Relaxed structures from a DFT study of C on Si's site near the interface of SiO2 on 4H-SiC(1-100)

They can include metastable forms and reference structures, such as a clean host or a free molecule. Learned potentials proposed many of the starting structures, and made any amorphous part.

A periodic cell (C81H4O69Si111, charge +2), relaxed in r2SCAN:
265
Lattice="12.3112 0 0 0 10.0772 0 -0.1149 0.7693 25.09" pbc="T T T"
H 3.054 10.068 0.139
Si 7.598 5.061 0.195
Si 4.453 5.309 0.18
C 7.753 7.005 0.24
C 1.517 7.213 0.229
C 4.622 7.196 0.161
Si 10.761 5.134 0.329
Si 1.462 5.325 0.306
C 10.761 7.021 0.359
O 6.867 2.368 0.913
Si 3.018 2.862 1.102
C 5.954 4.503 1.107
C 9.158 4.517 1.129
Si 6.178 7.7 1.089
Si 3.071 7.805 1.133
C 9.261 9.61 1.144
Si 0.046 2.666 1.15
Si 9.325 2.692 1.229
C -0.005 4.547 1.175
C 3.002 4.722 1.193
Si 9.243 7.708 1.204
Si 12.302 7.769 1.17
C 6.255 9.639 1.155
C 12.295 9.649 1.174
C 3.113 9.694 1.17
C 5.784 3.055 1.314
C 4.688 2.279 1.898
Si 1.549 0.216 2.039
Si 4.674 0.276 1.973
C 1.591 2.108 2.031
Si 7.777 0.111 2.107
Si 10.793 0.173 2.091
C 7.796 1.993 2.071
C 10.833 2.069 2.076
Si 9.197 5.209 2.92
C -0.008 7.116 2.93
C 6.158 7.122 2.872
C 3.069 7.176 2.912
Si 6.09 5.244 2.954
Si 12.29 5.216 2.95
Si 3.033 5.291 2.962
C 9.226 7.102 2.955
Si 1.532 2.734 3.822
Si 7.663 2.722 3.832
Si 10.777 2.71 3.839
Si 4.595 2.776 3.848
C 1.518 4.619 3.845
C 4.574 4.638 3.828
C 7.644 4.601 3.789
C 10.739 4.594 3.813
Si 7.696 7.724 3.838
Si 10.772 7.735 3.844
Si 1.523 7.77 3.829
Si 4.607 7.79 3.788
C 10.767 9.624 3.844
C 1.532 9.658 3.809
C 4.636 9.696 3.755
C 7.703 9.605 3.851
Si -0.002 0.198 4.727
Si 3.075 0.207 4.691
Si 6.154 0.202 4.707
Si 9.238 0.18 4.74
C -0.001 2.095 4.71
C 3.072 2.103 4.676
C 6.128 2.099 4.674
C 9.214 2.081 4.685
Si 1.511 5.247 5.63
Si 7.67 5.234 5.605
Si 10.749 5.234 5.605
Si 4.589 5.263 5.617
C 1.524 7.141 5.602
C 7.681 7.12 5.596
C 10.762 7.124 5.607
C 4.609 7.159 5.566
Si -0.019 2.722 6.494
Si 3.061 2.728 6.484
Si 6.137 2.722 6.474
Si 9.221 2.715 6.492
C 3.058 4.617 6.499
C 6.126 4.608 6.464
C 9.214 4.601 6.476
C 12.278 4.609 6.498
Si -0.018 7.756 6.513
Si 3.066 7.765 6.491
Si 6.147 7.763 6.484
Si 9.226 7.751 6.502
C -0.012 9.643 6.492
C 9.231 9.641 6.5
C 3.068 9.653 6.463
C 6.149 9.65 6.468
C 4.603 2.093 7.324
C 7.677 2.092 7.346
C 1.515 2.095 7.352
C 10.761 2.099 7.386
Si 1.523 10.278 7.379
Si 4.605 10.275 7.36
Si 7.688 10.275 7.377
Si 10.768 10.277 7.404
Si 6.13 5.239 8.249
C 6.152 7.131 8.241
Si 3.059 5.24 8.3
Si 9.218 5.238 8.274
Si 12.27 5.239 8.295
C -0.027 7.132 8.287
C 3.071 7.134 8.266
C 9.222 7.131 8.267
Si 1.5 2.712 9.139
Si 4.604 2.719 9.093
Si 7.674 2.72 9.133
C 7.664 4.606 9.098
C 4.608 9.63 9.118
C 7.691 9.645 9.141
Si 10.761 2.725 9.193
C 1.497 4.601 9.154
C 4.615 4.607 9.169
C 10.736 4.615 9.211
Si 4.63 7.746 9.151
Si 1.522 7.757 9.164
Si 7.686 7.76 9.159
Si 10.741 7.76 9.194
C 1.515 9.643 9.151
C 10.768 9.649 9.174
C 3.064 2.06 9.916
C 6.12 2.082 9.96
C 9.206 2.09 10.022
Si 3.071 10.239 10.017
Si 6.139 10.275 10.002
C -0.006 2.109 10.105
Si -0.013 10.282 10.092
Si 9.227 10.284 10.055
Si 1.49 5.246 10.933
Si 7.653 5.245 10.856
C 1.526 7.137 10.935
C 4.67 7.124 10.928
C 7.688 7.143 10.934
Si 4.654 5.231 10.996
Si 10.726 5.268 11.031
C 10.72 7.16 10.994
Si 3.044 2.709 11.623
Si 6.074 2.685 11.725
Si 9.217 2.694 11.805
C 3.041 4.597 11.752
C 9.127 4.571 11.781
Si 3.118 7.707 11.784
Si -0.024 7.774 11.819
Si 6.18 7.811 11.834
C 3.082 9.578 11.795
C 6.146 9.684 11.763
C 9.228 9.702 11.839
Si -0.008 2.764 11.936
C 6.213 4.559 11.861
C -0.04 4.659 11.935
Si 9.182 7.826 11.881
C -0.012 9.636 11.883
C 4.522 2.097 12.597
C 7.611 2.122 12.636
C 1.617 2.056 12.651
C 10.742 2.095 12.72
Si 1.574 10.229 12.697
Si 4.599 10.284 12.661
Si 7.655 10.334 12.683
Si 10.767 10.299 12.8
O 8.701 4.952 13.151
O 3.291 6.932 13.233
O 12.24 7.113 13.318
Si 7.159 4.455 13.535
Si 2.994 5.342 13.467
O 6.385 7.492 13.456
O 8.977 7.564 13.508
Si 0.08 5.515 13.631
H 10.673 2.487 13.745
O 2.124 2.533 13.949
O 7.313 2.841 13.888
Si 3.769 2.777 14.138
H 4.636 9.819 14.062
O 1.564 5.256 14.203
O 1.724 9.716 14.223
O 7.612 9.716 14.193
O 4.008 4.405 14.335
Si 7.655 8.085 14.338
O 10.818 9.825 14.366
O 11.372 5.092 14.808
O 6.643 5.126 14.873
O 4.192 2.065 15.498
O 2.786 7.733 15.734
Si 1.752 8.991 15.666
O 7.64 7.792 15.928
Si 11.178 9.398 15.896
O 0.227 8.508 15.956
Si 11.323 4.675 16.372
Si 6.098 5.149 16.393
O 11.009 3.087 16.457
O 5.061 6.395 16.472
O 9.943 8.66 16.602
O 11.503 0.6 16.811
Si 3.969 7.511 16.833
O 2.268 10.086 16.759
Si 4.191 2.823 16.931
O 5.482 3.767 16.965
O 2.95 3.848 17.105
O 0.442 4.924 17.13
O 10.115 5.438 17.113
O 4.61 9.006 17.118
Si 8.493 8.332 17.234
O 7.408 5.256 17.285
Si 11.685 2.023 17.471
O 0.922 2.415 17.725
Si 3.573 10.136 17.731
Si 1.52 3.919 17.829
O 4.164 1.556 17.949
O 7.748 9.621 17.948
Si 8.785 5.524 18.027
O 3.211 7.084 18.212
O 8.66 7.136 18.356
O 11.015 2.125 18.938
O 8.866 4.364 19.188
O 3.164 9.578 19.206
O 1.776 4.335 19.374
Si 3.284 7.994 19.547
Si 7.982 10.185 19.477
O 9.553 9.774 19.623
O 7.855 1.762 19.789
O 4.757 7.726 20.169
Si 8.538 3.219 20.316
O 11.625 8.123 20.392
Si 11.258 2.137 20.535
O 2.033 7.595 20.472
O 6.976 9.279 20.456
Si 10.619 9.36 20.753
Si 1.169 4.322 20.861
O 0.181 3.054 21.036
Si 6.087 8.014 21.017
O 9.879 2.759 21.113
O 0.352 5.714 21.096
Si 0.566 7.321 21.075
O 11.497 10.692 21.066
O 6.91 6.622 21.221
O 7.753 4.123 21.472
O 2.419 4.144 21.936
O 9.592 8.976 21.955
Si 7.746 5.595 22.166
O 9.163 6.399 22.434
O 5.515 8.273 22.524
O 0.597 7.888 22.591
Si 9.308 7.89 23.076
O 2.949 8.935 23.087
Si 2.725 4.531 23.461
Si 1.411 8.79 23.619
Si 4.468 8.832 23.571
O 7.216 5.404 23.727
O 0.845 10.328 23.667
O 5.04 10.425 23.698
O 7.731 0.996 23.801
O 4.069 5.463 23.755
O 10.579 0.879 23.864
O 1.444 5.429 23.911
O 7.927 8.261 23.949
H 10.71 5.47 24.015
O 10.591 8.141 24.044
Si 12.065 1.058 24.546
Si 6.349 10.76 24.508
Si 9.189 1.219 24.599
O 2.906 3.297 24.561
O -0.025 2.675 24.76
O 9.171 2.827 24.818

A periodic cell (C81H4O69Si111, charge +2), relaxed in r2SCAN:
265
Lattice="12.3112 0 0 0 10.0772 0 -0.1149 0.7693 25.09" pbc="T T T"
C 4.655 7.164 0.146
Si 7.602 5.059 0.174
Si 4.563 5.206 0.157
C 7.78 7.007 0.178
C 1.508 7.185 0.234
H 3.062 10.038 0.171
Si 10.748 5.116 0.325
Si 1.501 5.288 0.293
C 10.737 7.018 0.333
Si -0.004 2.649 1.137
Si 3.101 2.782 1.085
C 6.093 4.355 1.087
C 9.161 4.537 1.127
Si 3.084 7.761 1.132
Si 6.167 7.77 1.081
C 6.094 2.664 1.23
Si 9.133 2.7 1.213
C 0.001 4.54 1.159
C 3.057 4.671 1.172
Si 9.206 7.786 1.22
Si 12.298 7.777 1.181
C 3.076 9.641 1.196
C 6.183 9.639 1.181
C 12.238 9.647 1.181
C 9.181 9.671 1.173
C 4.729 2.158 1.945
Si 1.516 0.197 2.029
Si 4.631 0.224 2.023
C 1.574 2.09 2.007
C 7.486 2.143 2.016
Si 7.641 0.219 2.098
Si 10.726 0.194 2.09
C 10.725 2.086 2.059
C 6.164 7.087 2.844
Si 3.061 5.247 2.934
Si 6.121 5.171 2.866
Si 9.185 5.211 2.908
Si 12.29 5.202 2.933
C 3.068 7.136 2.913
C 9.215 7.11 2.938
C 12.289 7.103 2.929
Si 1.53 2.709 3.794
Si 4.608 2.719 3.781
Si 7.632 2.716 3.814
Si 10.744 2.706 3.819
C 1.522 4.598 3.827
C 4.596 4.602 3.809
C 7.656 4.598 3.808
C 10.735 4.595 3.807
Si 7.665 7.739 3.817
Si 10.759 7.741 3.84
Si 1.523 7.751 3.818
Si 4.612 7.751 3.782
C 1.511 9.637 3.809
C 4.611 9.645 3.799
C 7.674 9.631 3.845
C 10.742 9.624 3.845
Si -0.022 0.189 4.715
Si 3.058 0.186 4.692
Si 6.13 0.194 4.718
Si 9.209 0.186 4.732
C -0.019 2.086 4.691
C 3.067 2.081 4.669
C 6.121 2.085 4.704
C 9.195 2.081 4.689
Si 1.512 5.229 5.604
Si 4.596 5.233 5.582
Si 7.665 5.232 5.587
Si 10.742 5.229 5.589
C 1.518 7.124 5.598
C 4.608 7.129 5.568
C 7.675 7.124 5.587
C 10.751 7.119 5.604
Si -0.028 2.711 6.469
Si 3.054 2.709 6.454
Si 6.13 2.712 6.465
Si 9.208 2.71 6.477
C 3.059 4.599 6.487
C 6.127 4.598 6.468
C 9.211 4.598 6.478
C 12.275 4.599 6.489
Si -0.024 7.747 6.501
Si 3.064 7.747 6.48
Si 6.137 7.752 6.477
Si 9.213 7.75 6.493
C -0.024 9.634 6.489
C 3.054 9.636 6.472
C 6.139 9.637 6.483
C 9.219 9.637 6.5
C 1.507 2.083 7.344
C 4.593 2.083 7.329
C 7.671 2.085 7.353
C 10.755 2.091 7.381
Si 1.512 10.266 7.372
Si 4.592 10.265 7.358
Si 7.677 10.269 7.376
Si 10.757 10.27 7.394
Si 6.127 5.232 8.236
C 6.15 7.122 8.244
Si 3.058 5.227 8.277
Si 9.213 5.234 8.259
Si 12.268 5.231 8.275
C -0.033 7.121 8.283
C 3.067 7.121 8.264
C 9.216 7.125 8.265
Si 1.493 2.702 9.118
Si 4.594 2.711 9.082
Si 7.67 2.714 9.121
C 1.494 4.591 9.147
C 7.662 4.6 9.102
Si 4.624 7.737 9.146
C 4.602 9.621 9.123
C 7.687 9.639 9.146
Si 10.759 2.717 9.174
C 4.613 4.599 9.168
C 10.732 4.606 9.208
Si 1.518 7.746 9.155
Si 7.68 7.754 9.155
Si 10.735 7.751 9.185
C 1.508 9.633 9.151
C 10.763 9.64 9.173
C 3.055 2.051 9.918
C 6.116 2.076 9.962
C 9.204 2.081 10.021
Si 3.063 10.231 10.015
Si 6.133 10.268 10.002
C -0.009 2.098 10.103
Si -0.018 10.27 10.088
Si 9.224 10.274 10.052
Si 7.65 5.247 10.847
Si 1.487 5.24 10.918
C 1.521 7.129 10.931
C 4.668 7.121 10.931
C 7.684 7.139 10.936
Si 4.647 5.228 10.985
Si 10.727 5.26 11.014
C 10.714 7.149 10.991
Si 3.039 2.709 11.615
Si 6.062 2.687 11.711
C 3.036 4.594 11.749
Si 9.227 2.687 11.785
C 9.118 4.561 11.789
Si 3.109 7.702 11.783
Si -0.028 7.761 11.817
Si 6.177 7.805 11.839
C 3.079 9.575 11.795
C 6.143 9.683 11.769
C 9.228 9.694 11.841
Si -0.013 2.757 11.919
C -0.042 4.646 11.928
C 6.214 4.554 11.863
Si 9.179 7.816 11.883
C -0.015 9.624 11.882
C 4.518 2.095 12.597
C 1.621 2.044 12.663
C 7.606 2.116 12.652
C 10.738 2.08 12.722
Si 1.567 10.212 12.706
Si 4.594 10.28 12.666
Si 7.659 10.32 12.691
Si 10.768 10.284 12.806
O 8.71 4.936 13.154
O 3.281 6.933 13.235
O 12.237 7.1 13.314
Si 7.155 4.466 13.534
Si 2.989 5.343 13.464
O 6.386 7.485 13.46
O 8.974 7.551 13.508
Si 0.075 5.502 13.626
H 10.674 2.48 13.744
O 7.342 2.837 13.874
O 2.122 2.516 13.952
Si 3.767 2.78 14.142
H 4.628 9.823 14.069
O 1.56 5.241 14.196
O 1.73 9.696 14.224
O 7.616 9.707 14.198
O 4.007 4.406 14.326
Si 7.657 8.075 14.349
O 10.827 9.819 14.369
O 11.366 5.067 14.789
O 6.645 5.114 14.878
O 4.207 2.075 15.495
Si 1.76 8.986 15.681
O 2.791 7.728 15.759
O 7.644 7.789 15.934
Si 11.185 9.399 15.905
O 0.233 8.509 15.963
Si 11.32 4.675 16.364
Si 6.104 5.16 16.406
O 10.998 3.09 16.459
O 5.073 6.408 16.463
O 9.948 8.653 16.589
O 11.502 0.607 16.81
O 2.278 10.098 16.751
Si 4.193 2.835 16.934
Si 3.986 7.522 16.853
O 5.484 3.779 16.969
O 2.947 3.856 17.083
O 0.443 4.928 17.11
O 10.115 5.464 17.074
O 4.619 9.024 17.111
Si 8.502 8.341 17.24
O 7.418 5.267 17.285
Si 11.684 2.03 17.475
O 0.924 2.422 17.705
Si 3.579 10.148 17.733
Si 1.52 3.926 17.821
O 4.165 1.57 17.946
O 7.774 9.641 17.935
Si 8.803 5.538 18.018
O 3.26 7.096 18.244
O 8.674 7.145 18.356
O 11.024 2.139 18.94
O 8.914 4.372 19.157
O 3.164 9.595 19.201
O 1.78 4.344 19.359
Si 8.014 10.214 19.466
Si 3.316 8.02 19.577
O 9.584 9.791 19.608
O 7.887 1.792 19.749
O 4.783 7.792 20.208
Si 8.555 3.244 20.297
O 11.67 8.151 20.376
O 7.012 9.327 20.441
Si 11.265 2.162 20.541
O 2.065 7.613 20.491
Si 10.655 9.38 20.737
Si 1.189 4.336 20.859
O 0.187 3.079 21.027
O 9.884 2.786 21.11
O 0.375 5.732 21.081
Si 0.595 7.338 21.083
Si 6.105 8.107 21.067
O 11.513 10.719 21.067
O 6.912 6.704 21.268
O 7.746 4.171 21.405
O 2.437 4.137 21.916
O 9.64 8.976 21.94
Si 7.766 5.625 22.134
O 9.219 6.396 22.343
O 5.555 8.468 22.546
O 0.613 7.894 22.599
Si 9.348 7.862 23.023
O 2.965 8.991 23.136
Si 2.755 4.495 23.453
Si 1.426 8.803 23.634
Si 4.508 8.998 23.625
O 4.11 5.401 23.728
O 7.292 5.432 23.693
O 0.767 10.306 23.68
O 4.938 10.588 23.825
O 10.476 0.87 23.889
O 7.591 0.976 23.892
O 1.476 5.413 23.892
O 7.999 8.213 23.94
H 10.689 5.478 24.003
O 10.592 8.138 24.057
Si 11.976 1.043 24.543
O 2.885 3.252 24.538
Si 6.148 1.217 24.649
Si 9.052 1.234 24.585
O -0.095 2.66 24.75
O 9.085 2.853 24.8
O 5.989 2.841 25.004

A periodic cell (C81H4O69Si111, charge +1, net moment 1 μB), relaxed in r2SCAN:
265
Lattice="12.3112 0 0 0 10.0772 0 -0.1149 0.7693 25.09" pbc="T T T"
O 6.124 1.925 0.042
Si 4.514 5.317 0.148
C 4.596 7.226 0.141
Si 7.632 5.157 0.168
C 7.773 7.074 0.19
C 1.499 7.18 0.236
H 3.054 10.039 0.179
Si 10.749 5.13 0.347
Si 1.486 5.281 0.308
C 10.745 7.029 0.371
Si -0.003 2.652 1.146
Si 3.112 2.785 1.072
C 9.137 4.531 1.131
C 6.068 4.827 1.072
Si 6.164 7.717 1.061
Si 3.057 7.766 1.132
Si 9.128 2.695 1.197
C 12.304 4.533 1.172
C 3.057 4.67 1.175
Si 9.22 7.746 1.202
Si 12.287 7.757 1.183
C 3.054 9.644 1.203
C 6.178 9.585 1.193
C 12.238 9.642 1.191
C 9.189 9.655 1.176
C 6.121 2.204 1.353
Si 4.615 0.135 2.042
Si 1.506 0.199 2.044
C 1.587 2.092 2.007
C 4.766 2.122 1.979
C 7.453 2.09 2.044
Si 7.664 0.12 2.107
Si 10.727 0.185 2.097
C 10.71 2.08 2.056
Si 3.054 5.247 2.945
Si 6.109 5.232 2.904
Si 9.178 5.207 2.921
Si 12.286 5.201 2.948
C 3.061 7.138 2.916
C 6.151 7.127 2.878
C 12.289 7.102 2.941
C 9.206 7.106 2.95
Si 1.53 2.711 3.802
Si 4.618 2.718 3.822
Si 7.616 2.71 3.848
Si 10.738 2.706 3.824
C 1.518 4.598 3.834
C 4.59 4.599 3.812
C 7.641 4.59 3.805
C 10.728 4.591 3.811
Si 1.516 7.745 3.827
Si 4.602 7.745 3.8
Si 7.67 7.729 3.829
Si 10.752 7.73 3.841
C 1.506 9.636 3.818
C 4.601 9.642 3.819
C 10.737 9.62 3.85
C 7.673 9.626 3.863
Si 3.046 0.186 4.706
Si 6.128 0.184 4.736
Si 9.213 0.182 4.743
Si 12.284 0.185 4.722
C 3.065 2.081 4.675
C 6.117 2.075 4.73
C 9.188 2.079 4.691
C 12.288 2.083 4.688
Si 1.508 5.226 5.617
Si 4.588 5.227 5.598
Si 7.66 5.224 5.6
Si 10.738 5.225 5.599
C 1.514 7.121 5.606
C 4.598 7.123 5.579
C 7.669 7.117 5.596
C 10.747 7.115 5.609
Si 3.049 2.706 6.47
Si 6.126 2.707 6.492
Si 9.204 2.707 6.49
Si 12.278 2.708 6.476
C 3.053 4.595 6.495
C 6.121 4.593 6.474
C 9.205 4.594 6.482
C 12.27 4.596 6.492
Si -0.03 7.742 6.507
Si 3.057 7.743 6.491
Si 6.134 7.742 6.487
Si 9.211 7.743 6.5
C -0.03 9.631 6.494
C 3.048 9.633 6.479
C 6.132 9.629 6.492
C 9.214 9.633 6.506
C 1.5 2.08 7.347
C 4.586 2.078 7.336
C 7.668 2.08 7.363
C 10.749 2.088 7.384
Si 1.506 10.263 7.38
Si 4.587 10.26 7.368
Si 7.674 10.263 7.386
Si 10.753 10.267 7.401
Si 6.122 5.226 8.249
Si 3.053 5.223 8.29
Si 9.209 5.228 8.271
Si 12.262 5.226 8.285
C -0.038 7.12 8.287
C 3.061 7.118 8.272
C 6.144 7.117 8.251
C 9.211 7.122 8.271
Si 1.488 2.699 9.129
Si 4.59 2.705 9.094
Si 7.666 2.709 9.137
C 7.657 4.596 9.104
C 4.595 9.616 9.128
Si 10.751 2.715 9.188
C 1.489 4.589 9.15
C 4.606 4.594 9.173
C 10.728 4.606 9.21
Si 1.513 7.744 9.16
Si 4.62 7.732 9.153
Si 7.676 7.748 9.162
Si 10.731 7.749 9.191
C 1.501 9.631 9.156
C 7.681 9.633 9.152
C 10.757 9.639 9.177
C 3.049 2.048 9.919
C 6.11 2.071 9.966
C 9.199 2.08 10.026
Si 3.058 10.228 10.018
Si 6.128 10.264 10.006
C -0.015 2.099 10.106
Si -0.023 10.272 10.091
Si 9.218 10.274 10.057
Si 1.483 5.236 10.925
Si 7.647 5.236 10.856
C 1.518 7.127 10.935
C 4.663 7.114 10.936
C 7.681 7.134 10.943
Si 4.646 5.221 10.993
Si 10.719 5.258 11.025
C 10.711 7.152 10.997
Si 3.034 2.7 11.621
Si 6.066 2.677 11.724
Si 9.211 2.687 11.804
C 3.032 4.589 11.751
C 9.122 4.562 11.78
Si 3.108 7.698 11.784
Si -0.03 7.766 11.817
Si 6.173 7.802 11.84
C 3.073 9.569 11.799
C 6.137 9.675 11.77
C 9.221 9.694 11.844
Si -0.015 2.756 11.933
C 6.206 4.55 11.865
C -0.045 4.651 11.93
Si 9.175 7.817 11.885
C -0.02 9.628 11.885
C 4.514 2.089 12.596
C 7.604 2.116 12.638
C 1.61 2.049 12.655
C 10.736 2.088 12.721
Si 1.566 10.222 12.697
Si 4.59 10.276 12.662
Si 7.648 10.328 12.684
Si 10.761 10.293 12.799
O 8.698 4.945 13.152
O 3.278 6.927 13.238
O 12.239 7.106 13.317
Si 7.156 4.449 13.534
Si 2.987 5.335 13.462
O 6.381 7.491 13.466
O 8.972 7.561 13.515
Si 0.077 5.507 13.62
H 10.669 2.481 13.746
O 7.308 2.835 13.891
O 2.12 2.523 13.954
Si 3.765 2.773 14.134
H 4.624 9.816 14.066
O 1.558 5.245 14.202
O 1.72 9.711 14.225
O 7.608 9.717 14.197
O 4.006 4.402 14.329
Si 7.652 8.087 14.345
O 10.821 9.827 14.368
O 11.368 5.084 14.794
O 6.654 5.125 14.877
O 4.204 2.073 15.495
Si 1.754 8.998 15.673
O 2.786 7.74 15.754
O 7.642 7.808 15.938
Si 11.182 9.411 15.899
O 0.229 8.519 15.968
Si 11.319 4.688 16.363
Si 6.105 5.167 16.394
O 11 3.102 16.46
O 5.072 6.417 16.456
O 9.948 8.673 16.602
O 11.505 0.618 16.807
Si 3.986 7.532 16.839
O 2.272 10.104 16.754
Si 4.192 2.842 16.922
O 5.481 3.789 16.967
O 2.946 3.865 17.074
O 0.438 4.939 17.122
O 10.111 5.47 17.079
O 4.619 9.034 17.103
Si 8.499 8.355 17.241
O 7.408 5.278 17.296
Si 11.687 2.04 17.47
O 0.926 2.432 17.707
Si 3.579 10.158 17.725
Si 1.524 3.936 17.816
O 4.161 1.581 17.945
Si 8.796 5.548 18.018
O 7.772 9.65 17.953
O 3.264 7.104 18.233
O 8.671 7.157 18.357
O 11.027 2.152 18.936
O 8.91 4.384 19.163
O 3.174 9.602 19.198
O 1.801 4.349 19.354
Si 8.02 10.222 19.483
Si 3.329 8.026 19.564
O 9.592 9.804 19.614
O 7.895 1.803 19.774
O 4.802 7.796 20.184
Si 8.567 3.26 20.31
O 11.688 8.166 20.357
Si 11.28 2.172 20.535
O 2.081 7.612 20.482
O 7.018 9.337 20.465
Si 10.671 9.389 20.737
Si 1.204 4.346 20.85
O 0.206 3.086 21.019
O 11.533 0.653 21.056
O 9.904 2.801 21.112
O 0.382 5.738 21.06
Si 0.605 7.344 21.066
Si 6.108 8.107 21.071
O 6.915 6.706 21.274
O 7.772 4.19 21.428
O 2.45 4.16 21.916
O 9.672 8.994 21.945
Si 7.789 5.652 22.154
O 9.228 6.431 22.364
O 5.514 8.447 22.54
O 0.619 7.883 22.584
Si 9.375 7.902 23.059
O 2.931 9.002 23.11
Si 2.762 4.518 23.455
Si 1.402 8.792 23.637
Si 4.464 8.984 23.611
O 4.101 5.448 23.732
O 7.302 5.446 23.709
O 0.758 10.302 23.683
O 4.929 10.573 23.795
O 7.606 0.935 23.872
O 10.481 0.876 23.894
O 1.465 5.398 23.906
O 7.999 8.273 23.908
H 10.681 5.48 24.028
O 10.648 8.124 24.048
O 2.931 3.261 24.526
Si 11.978 1.038 24.559
Si 6.173 1.072 24.634
Si 9.058 1.207 24.595
O -0.09 2.657 24.759
O 9.039 2.83 24.795
